r²SCAN+rVV10 with HSE06 band edges run on ML ZrS3 on an IrTe2 electrode (remark: this method failed a lab check: a barrier's change between two contacts, against spectra) finished: electron barrier = 0.406 eV, hole barrier = 1.62 eV
r²SCAN+rVV10 with HSE06 band edges run on ScAs(100) contact on TiO2(100) (P42/mnm) (remark: this method failed a lab check: a barrier's change between two metals on one substrate) finished: electron barrier = 0.463 eV, hole barrier = 2.91 eV
r²SCAN+rVV10 with HSE06 band edges run on Ag(111) contact on Na2Te(111) (remark: this method failed a lab check: a barrier's change between two metals on one substrate) finished: electron barrier = 0.814 eV, hole barrier = 1.91 eV
r²SCAN+rVV10 with HSE06 band edges run on Hf3Te2(001) contact on LaOCl(001) (remark: this method failed a lab check: a barrier's change between two metals on one substrate) finished: electron barrier = 1.68 eV, hole barrier = 3.93 eV
r²SCAN+rVV10 with HSE06 band edges run on I4/mcm W2B(001) on Pnma SrSnO3(010) (remark: this method failed a lab check: a barrier's change between two metals on one substrate) finished: electron barrier = 0.188 eV, hole barrier = 3.39 eV
r²SCAN with HSE06 band edges run on HfSi2/SiGe(110) finished: electron barrier = 0.589 eV, hole barrier = 0.445 eV
r²SCAN+rVV10 with HSE06 band edges run on ML antimonene on a Bi(01-12) electrode (remark: this method failed a lab check: a barrier's change between two contacts, against spectra) finished: electron barrier = 0.722 eV, hole barrier = 0.747 eV
r²SCAN+rVV10 with HSE06 band edges run on HfC(100) contact on MgO(100) (remark: this method failed a lab check: a barrier's change between two metals on one substrate) finished: electron barrier = 3.67 eV, hole barrier = 3.03 eV
r²SCAN+rVV10 with HSE06 band edges run on Ti5Al2C3(0001) contact on SnO(001) (remark: this method failed a lab check: a barrier's change between two metals on one substrate) finished: electron barrier = -0.143 eV, hole barrier = 0.385 eV
r²SCAN+rVV10 with HSE06 band edges run on Pnma Co2Si(100) on F-43m BeS(110) (remark: this method failed a lab check: a barrier's change between two metals on one substrate) finished: electron barrier = 1.86 eV, hole barrier = 2.22 eV
r²SCAN+rVV10 with HSE06 band edges run on Ni2Si(100) contact on BaTiF6(10-10) (remark: this method failed a lab check: a barrier's change between two metals on one substrate) finished: electron barrier = 0.588 eV, hole barrier = 6.05 eV
r²SCAN with HSE06 band edges run on PtSi/SiGe(110) finished: electron barrier = 0.813 eV, hole barrier = 0.221 eV
r²SCAN+rVV10 with HSE06 band edges run on ML arsenene on an Ag(100) electrode (remark: this method failed a lab check: a barrier's change between two contacts, against spectra) finished: electron barrier = 0.536 eV, hole barrier = 1.57 eV
r²SCAN+rVV10 with HSE06 band edges run on Au(110) contact on CdSiAs2(101) (remark: this method failed a lab check: a barrier's change between two metals on one substrate) finished: electron barrier = 0.981 eV, hole barrier = 0.472 eV
r²SCAN+rVV10 with HSE06 band edges run on Fm-3m TaN(100) on C2/m In2Si2O7(010), fit 2 (remark: this method failed a lab check: a barrier's change between two metals on one substrate) finished: electron barrier = 0.644 eV, hole barrier = 4.13 eV
r²SCAN+rVV10 with HSE06 band edges run on P63/mmc Os(0001) on R-3c Al2O3(0001) (remark: this method failed a lab check: a barrier's change between two metals on one substrate) finished: electron barrier = 3.57 eV, hole barrier = 4.63 eV